Calculated properties

r²SCAN run on Ce₃Ru₄Ge₁₃ in #105 finished: Ce 5d projected DOS at the Fermi level (states/eV per Ce atom) = 0.22, Ce 4f projected DOS at the Fermi level (states/eV per Ce atom) = 1.17, Ru 4d projected DOS at the Fermi level (states/eV per Ru atom) = 0.37, Ge 4s projected DOS at the Fermi level (states/eV per Ge atom) = 0.031, Ge 4p projected DOS at the Fermi level (states/eV per Ge atom) = 0.26
r²SCAN run on ZrTi₂AuN in #123 finished: Zr 4d projected DOS at the Fermi level (states/eV per Zr atom) = 0.48, Ti 3d projected DOS at the Fermi level (states/eV per Ti atom) = 0.78, Au 5d projected DOS at the Fermi level (states/eV per Au atom) = 0.12, N 2p projected DOS at the Fermi level (states/eV per N atom) = 0.033